Simulation summary

| crystal | space group | system | functional | remark | surface formation energy [J m-2] |
|---|---|---|---|---|---|
| YbAl3 | Pm-3m | (311) surface, 7.6 Å film | DFT-HSE06 | doubtful: it includes the strain energy of another functional's geometry | 1.12 |
| Rh₃Cr (0001) surface | #194 | 4.2 Å film | PET-OMat-S (machine-learned potential) | - | 2.08 |